AlLaLi2O4 [I-42m] | r2SCAN | shortest Al–O distance 1.77 Å | shortest Li–O distance 1.99 Å | shortest La–O distance 2.43 Å
PuCrNaO6 [P2_1/c] | r2SCAN | DOS effective mass md* of the conduction band 15 m_e | NC (300 K) 1.5e+21 cm⁻³ | E(next same-spin CB) − E(lowest CB) 0.00 eV | density of states effective mass of holes 22 m_e | effective density of states in the valence band at 300 K 2.6e+21 cm⁻³ | energy separation to the next valence band of the same spin 0.00 eV
LaTlS2 [R-3m] | r2SCAN+rVV10 | valence-band separation Ev1 − Ev2 1.02 eV
NpGd6O12 [R-3] | r2SCAN+U | net magnetization 0.042 T
tetragonal cobalt(II) selenide | HSE06 | maximum hole effective mass over all directions 0.34 m_e | density of states effective mass of holes 0.28 m_e | effective density of states in the valence band at 300 K 3.8e+18 cm⁻³
CoMnB2 [Pmc2_1] | r2SCAN | ε″ (interband, 3 eV) 12 | ε″ (interband, 5 eV) 11
MnTl2Br4 [P2_1/m] | r2SCAN+U+rVV10 | average spin moment per Mn atom including induced moments 5 Bohr magnetons
TiVZn2 [P4/mmm] | r2SCAN | real part of the dielectric function at 633 nm 1.9 | imaginary dielectric function ε2(633 nm) 21
Ir5Sr2Ge4 [Fmmm] | r2SCAN | unsigned quadrupole coupling constant (QCC) of Ge 45.0 MHz | max. NQR freq. (Ge) 6.98 MHz
CeRh6Si4 [P-6m2] | r2SCAN | Fermi-level DOS projected onto Ce 5d orbitals (per eV per Ce atom) 0.24 | Fermi-level DOS projected onto Ce 4f orbitals (per eV per Ce atom) 1.31 | Fermi-level DOS projected onto Rh 4d orbitals (per eV per Rh atom) 0.29 | Fermi-level DOS projected onto Si 3p orbitals (per eV per Si atom) 0.12
AlCaCl5 [C2/c] | r2SCAN+rVV10 | shortest Al–Cl distance 2.15 Å | shortest Ca–Cl distance 2.61 Å
Cs2AgSbI6 [Fm-3m] | r2SCAN+rVV10 | Sb 5p PDOS per atom integrated over occupied states 2.5 | I 5p PDOS per atom integrated over occupied states 5.4 | occupied I 5p band center relative to the valence band maximum -2.22 eV